DFT (r2SCAN) gives the thallium scandium gallium oxide TlSc$_2$Ga$_3$O$_9$ (space group P6$_3$cm) a volume of 11.3 Å³/atom.